Computed values

Within HSE, a P dopant on a C site (next to 2 Ta and 4 Ti) in orthorhombic NbTaTi2C4 (space group Pmmm, orthorhombic) (1 in 16) is found to have a DOS within ~0.4 eV of E_F of 0.240 states/eV per atom.

Within GGA-PBEsol, Fe5Co (space group P4/mmm) (remark: doubtful) is found to have a DOS within ~0.4 eV of E_F of 0.769 states/eV per atom.

An Au dopant on a Mo site in orthorhombic MoZrSi (space group Pnma, orthorhombic) (25% Au) was studied in r²SCAN, where its DOS within ~0.4 eV of E_F equals 0.508 states/eV per atom.

A neutral Ru-on-Al antisite in rhombohedral AlRu4Nb2Ti (space group R-3m, rhombohedral) (32-atom cell) was studied in r2SCAN+SOC, where its DOS within ~0.4 eV of E_F equals 0.427 states/eV per atom.

Within GGA-PBEsol, trigonal In2Ti8C3N3 (space group P-3m1, trigonal) is found to have a DOS within ~0.4 eV of E_F of 0.339 states/eV per atom.

Within WC, tetragonal Zn4Ag3Rh (space group P4/mmm, tetragonal) is found to have a DOS within ~0.4 eV of E_F of 0.255 states/eV per atom.

Within HSE, a neutral Ta-on-W antisite (next to 3 Mo and 5 W) in trigonal MoW4Ta (space group P-3m1, trigonal) (36-atom cell) is found to have a DOS within ~0.4 eV of E_F of 0.332 states/eV per atom.

Within r2SCAN+SOC, a neutral Zr vacancy (site 4 of 4) in monoclinic Zr7C2N5 (space group C2/m, monoclinic) (42-atom cell) is found to have a DOS within ~0.4 eV of E_F of 0.219 states/eV per atom.

Within GGA-PBEsol, a neutral B vacancy in rhombohedral Hf2BTe (space group R-3m, rhombohedral) (28-atom cell) is found to have a DOS within ~0.4 eV of E_F of 0.430 states/eV per atom.

Within BEEF-vdW, a neutral Ir vacancy in orthorhombic IrYGe (space group Pnma, orthorhombic) (24-atom cell) is found to have a DOS within ~0.4 eV of E_F of 0.504 states/eV per atom.

Within r²SCAN, a neutral S vacancy (site 2 of 3) in trigonal ZrHfS3Te (space group P-3m1, trigonal) (36-atom cell) is found to have a DOS within ~0.4 eV of E_F of 0.358 states/eV per atom.

A neutral S vacancy (site 1 of 4) in ZrTaSn2S8 (space group P2/m) (24-atom cell) was studied in SG4, where its DOS within ~0.4 eV of E_F equals 0.250 states/eV per atom.

orthorhombic Al3Ti2ZrHf (space group Amm2, orthorhombic) was studied in GGA-PBEsol, where its DOS within ~0.4 eV of E_F equals 0.641 states/eV per atom and its ΔE_mix vs. P6/mmm Hf2Ti2Al3 and P6/mmm Zr2Ti2Al3 equals 0.452 meV/atom.

Within r2SCAN+SOC, a neutral Zn vacancy in HfTiZn2 (space group Fm-3m) (32-atom cell) is found to have a DOS within ~0.4 eV of E_F of 0.684 states/eV per atom.

A Sn dopant on an In site in rhombohedral In2Mg2Ca2Ba (space group R-3m, rhombohedral) (1 in 8) was studied in HSE, where its DOS within ~0.4 eV of E_F equals 0.342 states/eV per atom.

Within TM, a Fe dopant on an Ir site in tetragonal Ir2HfSc (space group P4/mmm, tetragonal) (1 in 16) is found to have a DOS within ~0.4 eV of E_F of 0.475 states/eV per atom.

Within GGA-PBEsol, a neutral Sn vacancy in Heusler SnNi2U (32-atom cell) (remark: doubtful) is found to have a DOS within ~0.4 eV of E_F of 1.600 states/eV per atom, a spin polarisation near the Fermi level of 40.53 % and a net spin magnetization integrated over the cell of 9.823 μB.

Within r2SCAN+D3(BJ), monoclinic Ta2PtS6 (space group C2/m, monoclinic) is found to have a DOS within ~0.4 eV of E_F of 0.104 states/eV per atom.

tetragonal AgScLa2 (space group P4mm, tetragonal) was studied in HSE, where its DOS within ~0.4 eV of E_F equals 1.112 states/eV per atom.

Within HISS, a Si dopant on a Ge site in trigonal Pd6Ge2As (space group P31m, trigonal) (1 in 12) is found to have a DOS within ~0.4 eV of E_F of 0.185 states/eV per atom.

Within r2SCAN+SOC, a neutral Mo vacancy in hexagonal MoNb2N3 (space group P-6m2, hexagonal) (48-atom cell) is found to have a DOS within ~0.4 eV of E_F of 0.315 states/eV per atom.

Within GGA-PBEsol, a neutral Al vacancy (9-fold site) in Ir2Cu3Al3 (space group P3m1) (32-atom cell) is found to have a DOS within ~0.4 eV of E_F of 0.363 states/eV per atom.

Within GFN1-xTB (tight binding), a neutral Si interstitial in trigonal SnSi15 (space group P3m1, trigonal) (64-atom cell) (remark: doubtful: a label or description may not fit the structure that was computed) is found to have a DOS within ~0.4 eV of E_F of 0.142 states/eV per atom.

A Zr dopant on a Pd site in B20 AlPd (1 in 16) was studied in r²SCAN, where its DOS within ~0.4 eV of E_F equals 0.256 states/eV per atom.

Within GGA-PBEsol, WRu3Si2 (space group P4/mmm) is found to have a DOS within ~0.4 eV of E_F of 0.426 states/eV per atom.

A La dopant on a Hf site in tetragonal Ni2HfSi2 (space group I4/mmm, tetragonal) (1 in 5) was studied in HSE12, where its DOS within ~0.4 eV of E_F equals 0.329 states/eV per atom.

Within rVV10, an As dopant on a S site (next to 3 Mo) in trigonal MoTaSSe3 (space group P3m1, trigonal) (1 in 6) is found to have a DOS within ~0.4 eV of E_F of 0.493 states/eV per atom.

Within WC, tetragonal Al6AuLa (space group P4/mmm, tetragonal) is found to have a DOS within ~0.4 eV of E_F of 0.330 states/eV per atom.

A neutral Cr vacancy (next to 4 C and 2 N) in CrTiCN (space group P-1) (32-atom cell) was studied in GGA-PBEsol, where its DOS within ~0.4 eV of E_F equals 0.434 states/eV per atom, its spin polarisation near the Fermi level equals 4.76 %, its net spin magnetization integrated over the cell equals 1.387 μB and its largest single-site spin moment (m_max) equals 1.800 μB.

Within r²SCAN, a N dopant on a C site (site 1 of 4) in monoclinic Si2C (space group Cm, monoclinic) (1 in 12) is found to have a DOS within ~0.4 eV of E_F of 0.136 states/eV per atom.

Within rev-vdW-DF2, a Ta dopant on a Ti site in trigonal TiSi2 (space group P3212, trigonal) (1 in 9) is found to have a DOS within ~0.4 eV of E_F of 0.392 states/eV per atom.

Within HSE, a neutral Cr-on-Si antisite in tetragonal MnCr5Si2 (space group P-4m2, tetragonal) (32-atom cell) is found to have a DOS within ~0.4 eV of E_F of 0.541 states/eV per atom.